compound & space group & functional & result \\
\hline
CdAl$_2$SiSb$_4$ & I-42m & r2SCAN+rVV10 & magnetization M 0.00 μB per atom \\
ScHfN2 & P4/mmm & DFT-PBEsol & bulk modulus B$_0$ 253 GPa \\
Ba$_2$PbTiO$_6$ & Fm-3m & DFT-r2SCAN & magnetization M 0.00 μB per atom \\
GeAs2O5 & Pbcn & DFT-HSE06 & theoretical min. direct gap 1.79 eV; bandgap calculated with spin–orbit coupling (SOC) 1.79 eV \\